1. Mo(110) (clean surface), reaction Hf(MeCp)2Me(OMe) → Hf(MeCp)2(OMe)* + Me* (Hf(MeCp)2Me(OMe) = methoxo(methyl)bis(methylcyclopentadienyl)hafnium), slab cell with a surface area of 1.12 nm²: r2SCAN+rVV10 (remark: this method missed its lab check on barriers; crowded by its periodic images; the adsorbed molecule has a nearly broken bond) activation barrier (from the adsorbed state) 1.02 eV
2. reaction iPr-amd* → CH3CH(CH2)NC(CH3)NCH(CH3)CH3* + H* on Co/Si-terminated CoSi(100), iPr-amd: N,N'-diisopropylacetamidinate: harmonic transition-state theory on RPBE//rev-vdW-DF2 log10 of the forward rate constant in s⁻¹ (200 °C) 5.1, log10 of the forward rate constant in s⁻¹ (300 °C) 6.3, log10 of the forward rate constant in s⁻¹ (400 °C) 7.1, log10 of the backward rate constant in s⁻¹ (300 °C, per site at unit coverages) 8.1
3. the gas-phase dissociation SiEtF3 → SiF3 + C2H5: PBE0-D3(BJ)//ωB97X-D3(BJ) (remark: not checked against measurements) bond dissociation energy at 0 K 4.00 eV
4. gas-phase reaction AlCpCl2 → AlCl2 + Cp: optB88-vdW//PBE0-D3(BJ) (remark: not checked against measurements) reaction enthalpy at 298 K 300.4 kJ/mol
5. the gas-phase dissociation ZnCl(NEt2) → Zn(NEt2) + Cl: B2GP-PLYP-D3(BJ)//ωB97X-D3(BJ) (remark: not checked against measurements) bond dissociation energy at 0 K 4.61 eV
6. the aqueous equilibrium [Cu(H2O)6]²⁺ + C2H3O3⁻ ⇌ [Cu(C2H3O3)(H2O)4]⁺ + 2 H2O, ligand, in any protonation state: glycolate: PBE0-D3(BJ)/SMD//B3LYP-D4 with no outer waters (remark: the same calculation in ωB97M-V/SMD missed its lab check; the method's mean absolute error on like measurements is 8.8 log units) log10 of the binding constant at 25 °C 8.6
7. bare a-InGaZnO4, Cl atom (bonded to Zr, and to Ga of the surface) of intact adsorbed ZrCl4, areal coverage of 0.86 per square nanometer: r2SCAN ΔSCF on r2SCAN+rVV10 geometries (remark: its lab check passed, but had no case like this; one small patch, and a learned potential made the glass) core-level Cl 2p3/2 binding energy (from the vacuum level of the adsorbate-free surface, calibrated to one measured line) 204.66 eV
8. alpha-quartz silica in No. 154, Ge–P defect pair (Ge_Si–P_Si), q = 0, S = 1/2, approximately C1 symmetry: r2SCAN on HSE06 geometries (remark: this charge is never the stable one) net spin on all the Ge atoms 0.49 electrons, net spin on all the O atoms 0.49 electrons, net spin on all the P atoms 0.01 electrons, net spin on all the Si atoms 0.01 electrons
9. gaseous [AlCl2(OH)]2: PBE0-D3(BJ) dipole moment 0.01 D, HOMO energy -9.17 eV, calculated HOMO-LUMO gap 7.94 eV, zero-point energy 99.2 kJ/mol, standard entropy at 298 K 444 J/(mol K), harmonic wavenumber of the strongest infrared band 929 cm-1
10. methylated silica glass (SiCOH) with three Si atoms per methyl group (simulation cell Si30C10O55H30), reaction Si-CH3 + H2O → Si-OH + CH4 of one molecule with one Si-CH3 bond, at one 1.83 Å bond picked as typical, with the attacked Si bonded to O at 1.61, O at 1.63, O at 1.65 and C at 1.83 Å, and the leaving C to 3 H and 1 Si at angles of 110°, 111° and 112° to the bond: transition-state theory on r2SCAN+rVV10 (remark: not checked against measurements; the glass is a bond-switching model; no tunnelling or back reaction) log10 of the prefactor in s⁻¹ (including the zero-point term, 900 °C) 11.3
11. Ru adatom on Mg(0001): RPBE (remark: the same calculation in r2SCAN+rVV10 missed its lab check on barriers; the adatom is metastable, as it's lower once it enters or rearranges the surface; functionals disagree on its spin) hopping diffusion barrier in the easiest direction 0.133 eV, barrier for exchange with a surface atom 0.099 eV
12. V_O with added S near the a-SiO2/a-InGaZnO4 interface (model 2), depth in a-InGaZnO4 = 1.2 Å, relative to interface 1: DFT-r2SCAN (remark: one site in one model; the glass itself may hold the carrier; includes a wider rearrangement of the stack; its depth differs with its charge; the same calculation in HSE06 missed its lab check) transition level above valence band of amorphous InGaZnO4 (+2/0) 0.50 eV
13. amorphous In-Ga-Zn-O (In:Ga:Zn = 4:1:1), O atom (bonded to 3 In and 1 Zn at 1.93 to 2.49 Å), quenched sample no. 4, free of defects: r2SCAN with semicore states (remark: such values missed their lab check; a learned potential made the glass) quadrupole coupling C_Q of ¹⁷O 1.50 MHz
14. decomposition of surface-bound Ta(CH3)3 to surface-bound Ta(CH3)2 and CH3 on aluminum-terminated Al3Ta(110): r2SCAN+rVV10//rev-vdW-DF2 (remark: the same calculation in rev-vdW-DF2 missed its lab check; the saddle has no imaginary mode on a rigid slab) activation barrier from the adsorbed reactant 0.65 eV
15. amorphous In-Zn oxide (In:Zn = 1:1), In atom (neighbours O at 2.15, 2.19, 2.20, 2.21, 2.21 and 2.29 Å; nearest metal Zn at 2.98 Å; 5.6 Å from the defect) at an O vacancy (charge +1; the missing O was bonded to 2 In and 1 Zn; nearest metals In at 2.0 Å, Zn at 2.1 Å, In at 2.3 Å, In at 3.1 Å and Zn at 3.8 Å): LAK on r2SCAN geometries (remark: not checked against measurements; a learned potential made the glass; it may ionize in a larger cell; the isotropic part lacks core polarization; this form is never the stable one in HSE06) isotropic ¹¹⁵In hyperfine coupling 51.7 MHz, principal ¹¹⁵In hyperfine value (smallest in size) 50.1 MHz, principal ¹¹⁵In hyperfine value (middle in size) 50.3 MHz, principal ¹¹⁵In hyperfine value (largest in size) 54.7 MHz
16. amorphous In-Ga-Zn oxide (In:Ga:Zn = 1:2:1), O atom (neighbours Ga at 1.89 Å (which has 4 O), Zn at 1.99 Å (4 O), Ga at 1.99 Å (4 O), In at 2.29 Å (5 O); 2.43 Å from the defect) at interstitial H (charge -1; as H on metal; nearest metals Ga at 1.7 Å, In at 2.1 Å, In at 2.4 Å, Zn at 2.8 Å and In at 3.0 Å): HSE06 ΔSCF on r2SCAN geometries (remark: not checked against measurements; a learned potential made the glass; usually not the lowest form at this charge; includes a lasting rearrangement of the glass; without the cell's charged background, about 0.2 eV higher per unit of positive charge) core-level O 1s binding-energy shift (relative to its element's mean in the defect-free film) -0.33 eV